Computed values

Within HSE, Co$_{4}$Ni$_{4}$As$_{3}$P in #107 is found to have an energy relative to the composition-weighted average of CoNiP and CoNiAs in their P4/nmm forms of 6.188 meV/atom.

Within r²SCAN, In$_{3}$AlSb$_{2}$As$_{2}$ in #5 (at 1.5 GPa) is found to have a volume per atom of 29.3 Å3/atom.